First-principles data

With PBE+D3(BJ), we obtain for a 2D form of GaInS₂ in P6₃mc (2 ML) a calculated smallest direct gap of 1.544 eV.
With HSEsol, we obtain for the (11-20) surface plane of ZnHgTe₂ in R3m (6.7-Å-thick slab) a calculated smallest direct gap of 1.782 eV.